First-principles data

At the r2SCAN meta-GGA level, a F atom occupying an O lattice site adjacent to the O vacancy in monoclinic HfO$_{2}$ (P2$_{1}$/c) (on the O site with 4 Hf neighbours at a mean 2.20 Å and the O site with 3 Hf neighbours at a mean 2.08 Å, net spin 0 μB at charge +1 and 1 μB at charge 0) (remark: the host also self-traps holes; such energies were too low in their lab check) shows an E$_{em}$^vert (h⁺ capture, initial q = 0) of 3.36 eV.

At the DD-r²SCAN level, the Si vacancy in 3C-SiC (net spin 2 μB at charge 0 and 3 μB at charge -1, in a metastable form at charge 0) (remark: may be a broken-symmetry spin state; such values missed their lab check) shows a vertical PL energy, conduction band electron captured by the defect at q = 0 of 0.84 eV, a vertical electron photoionization energy of the defect in charge state -1 of 1.30 eV, an E$_{em}$^vert (h⁺ capture, initial q = -1) of 1.30 eV and a vertical optical transition energy for hole ionization at q = 0 of 1.77 eV.